Calculated properties

| compound | symmetry | system | functional | result |
|---|---|---|---|---|
| CaMn7O12 | Im-3 | - | r2SCAN+U | real part of the dielectric function at 633 nm 2.3; imaginary part of the dielectric function at 633 nm 2.7 |
| Ca3Rh2Zn3 | Cmcm | - | r2SCAN meta-GGA | cell volume per atom 21.1 Å³ per atom |
| IrSbBr6 | C2 | - | r2SCAN+rVV10 shifted to the HSE06 gap | refractive index at 589 nm nearly normal to the ab plane 2.44; refractive index at 589 nm for light polarized along b 2.56; principal refractive index at 589 nm (5° from a) 2.57 |
| BiLa6As5 | C2/m | - | r2SCAN+rVV10 | La-5d N(EF) per eV per La atom 0.029; La-4f N(EF) per eV per La atom 0.009; Bi-6s N(EF) per eV per Bi atom 0.00; Bi-6p N(EF) per eV per Bi atom 0.062; As-4s N(EF) per eV per As atom 0.00; As-4p N(EF) per eV per As atom 0.030 |
| SrGeO3 | P21/c | - | r2SCAN meta-GGA | principal EFG component Vzz at the Sr site 5.19 ×10²¹ V/m²; electric field gradient asymmetry η at the strontium nucleus 0.80; modulus of the strontium nuclear quadrupole coupling e²Qq/h 38.3 MHz; max. NQR freq. (Sr) 6.04 MHz; principal EFG component Vzz at the Ge site 15.5 ×10²¹ V/m²; electric field gradient asymmetry η at the germanium nucleus 0.76 |
| NbBiF10 | P-1 | - | r2SCAN+rVV10 | electron band mass 2.10 mₑ |
| Pd3IrLa2As4 | P-4m2 | - | r2SCAN meta-GGA | resistivity × MFP, worst axis 52.6 ×10⁻¹⁶ Ω m²; current spin polarization 12 % |
| NiSbTe | Pmn21 | - | r2SCAN meta-GGA | DOS at the Fermi level (SOC included) 0.58 per eV per atom |
| Ti2K2O3Se2 | C2/m | - | r2SCAN shifted to the HSE06 gap | n∞ 2.22; ion-clamped dielectric constant 4.91; n(589 nm) 2.40; birefringence Δn at long wavelengths 0.499; birefringence at a wavelength of 589 nm 0.719; absorption threshold for vertical transitions at α = 1 μm⁻¹ 2.54 eV |
| Ru5MoNb6 | Immm | 99Ru Mössbauer spectrum | r2SCAN meta-GGA | average isomer shift relative to Ru metal 0.03 mm/s |
| Au6ScCa5 | Cmmm | - | r2SCAN meta-GGA | wavelength of the reflectance dip 520 nm; reflectivity at the dip wavelength 37 % |
| Cs3KCd2Pb2 | Pm | - | r2SCAN shifted to the HSE06 gap | n∞ 3.43; ion-clamped dielectric constant 11.8; n(589 nm) 3.59; birefringence Δn at long wavelengths 0.798; birefringence at a wavelength of 589 nm 0.957; absorption threshold for vertical transitions at α = 1 μm⁻¹ 0.68 eV |
| InScF4 | C2/c | - | r2SCAN meta-GGA | elastic constant C44 43.4 GPa; elastic constant C55 19.7 GPa; elastic constant C66 21.2 GPa; elastic constant C15 1.1 GPa; elastic constant C25 -1.7 GPa; elastic constant C35 -11.4 GPa |
| Ga4BiAs3 | P-43m | - | r2SCAN+rVV10 | occupied Bi 6p band center relative to the Fermi level -2.66 eV; occupation n_4s per As atom 1.5; occupied As 4s band center relative to the Fermi level -11.29 eV; occupation n_4p per As atom 3.6; occupied As 4p band center relative to the Fermi level -3.40 eV |
| NiMn2Ti3P6O24 | R3 | - | r2SCAN+U | modulus of rigidity 60.0 GPa; elastic modulus (E) 156 GPa; lateral contraction ratio ν 0.30; volumetric mass density 3.30 g/cm3; modulus of hydrostatic compression 132 GPa; universal elastic anisotropy index 0.06 |
| KCrGeSe3 | P21/m | - | r2SCAN+rVV10 | formation energy -0.85 eV/atom |